Simulation summary

[rev-vdW-DF2] Br/D0_23-ZrAl3(110) (Al-terminated), with Br as atoms, slab area 1.47 × 10⁻¹⁴ cm² per cell (remark: not checked against measurements): mean formation energy per adsorbate (0.7 per nm², against Br2(g)) = -2.38 eV, mean formation energy per adsorbate (2.7 per nm², against Br2(g)) = -2.28 eV, mean formation energy per adsorbate (4.1 per nm², against Br2(g)) = -2.18 eV, mean formation energy per adsorbate (5.4 per nm², against Br2(g)) = -2.08 eV, mean formation energy per adsorbate (6.8 per nm², against Br2(g)) = -2.01 eV, mean formation energy per adsorbate (8.2 per nm², against Br2(g)) = -1.89 eV
[rev-vdW-DF2] atomic F adsorbed on the Al/Cu-terminated (001) surface of η2-CuAl (axis setting b < c < a), slab area 1.23 × 10⁻¹⁴ cm² per cell (remark: not checked against measurements; the surface itself rearranges; may be far too high, as forms that rebuild the surface were set aside): mean formation energy per adsorbate (8.1 per nm², against F2(g)) = -4.37 eV
[rev-vdW-DF2] CH3CH(CH2)CH3 adlayer on the Al-terminated NiAl(100) surface, slab area 1.0 × 10⁻¹⁴ cm² per cell (remark: not checked against measurements): mean formation energy per adsorbate (1.0 per nm², against CH4(g) and H2(g)) = 1.48 eV, mean formation energy per adsorbate (2.0 per nm², against CH4(g) and H2(g)) = 1.49 eV, mean formation energy per adsorbate (3.0 per nm², against CH4(g) and H2(g)) = 1.47 eV, mean formation energy per adsorbate (4.0 per nm², against CH4(g) and H2(g)) = 1.51 eV, mean formation energy per adsorbate (5.0 per nm², against CH4(g) and H2(g)) = 1.87 eV
[rev-vdW-DF2] an adlayer of MoCp on Si-terminated Mo5Si3(110), 1.68 nm² cell (remark: not checked against measurements): mean formation energy per adsorbate (0.6 per nm², against Mo(s), CH4(g) and H2(g)) = 4.18 eV, mean formation energy per adsorbate (1.2 per nm², against Mo(s), CH4(g) and H2(g)) = 4.18 eV, mean formation energy per adsorbate (1.8 per nm², against Mo(s), CH4(g) and H2(g)) = 4.24 eV, mean formation energy per adsorbate (2.4 per nm², against Mo(s), CH4(g) and H2(g)) = 4.26 eV, mean formation energy per adsorbate (3.0 per nm², against Mo(s), CH4(g) and H2(g)) = 4.41 eV, mean formation energy per adsorbate (3.6 per nm², against Mo(s), CH4(g) and H2(g)) = 4.75 eV
[RPBE//rev-vdW-DF2] P adatom overlayer on Rh(100), slab area 1.16 × 10⁻¹⁴ cm² per cell: mean formation energy per adsorbate (0.9 per nm², against PH3(g) and H2(g)) = -2.50 eV, mean formation energy per adsorbate (2.6 per nm², against PH3(g) and H2(g)) = -2.48 eV, mean formation energy per adsorbate (5.2 per nm², against PH3(g) and H2(g)) = -2.39 eV, mean formation energy per adsorbate (6.0 per nm², against PH3(g) and H2(g)) = -2.36 eV, mean formation energy per adsorbate (7.7 per nm², against PH3(g) and H2(g)) = -2.08 eV, mean formation energy per adsorbate (8.6 per nm², against PH3(g) and H2(g)) = -1.88 eV
[RPBE//rev-vdW-DF2] an adlayer of SiH on Ir(100), 1.19 nm² cell (remark: a forced packing, past saturation): mean formation energy per adsorbate (14.3 per nm², against SiH4(g) and H2(g)) = -1.19 eV
[optB88-vdW//rev-vdW-DF2] atomic I overlayer on the Al-Ru co-terminated (110) face of RuAl, slab area 1.01 × 10⁻¹⁴ cm² per cell (remark: not checked against measurements): mean formation energy per adsorbate (6.9 per nm², against I2(g)) = -1.79 eV, mean formation energy per adsorbate (7.9 per nm², against I2(g)) = -1.64 eV, mean formation energy per adsorbate (8.9 per nm², against I2(g)) = -1.33 eV
[rev-vdW-DF2] Me-amd adsorbates on Ni2Al3(10-11) with Al termination, 1.21 nm² cell, Me-amd: N,N'-dimethylacetamidinate (remark: not checked against measurements): mean formation energy per adsorbate (0.8 per nm², against CH4(g), NH3(g) and H2(g)) = 1.85 eV, mean formation energy per adsorbate (1.7 per nm², against CH4(g), NH3(g) and H2(g)) = 1.88 eV, mean formation energy per adsorbate (2.5 per nm², against CH4(g), NH3(g) and H2(g)) = 1.97 eV, mean formation energy per adsorbate (3.3 per nm², against CH4(g), NH3(g) and H2(g)) = 2.23 eV, mean formation energy per adsorbate (4.1 per nm², against CH4(g), NH3(g) and H2(g)) = 2.84 eV
[optB88-vdW//rev-vdW-DF2] an adlayer of atomic Cu on Al/Cu-terminated θ-CuAl2(101), 1.41 nm² cell (remark: not checked against measurements): mean formation energy per adsorbate (0.7 per nm², against Cu(s)) = 0.02 eV
[rev-vdW-DF2] adlayer of MeCp on Si-terminated HfSi(210) (axes b < c < a), slab area 2.14 × 10⁻¹⁴ cm² per cell (remark: not checked against measurements; the surface itself rearranges): mean formation energy per adsorbate (3.7 per nm², against CH4(g) and H2(g)) = 5.55 eV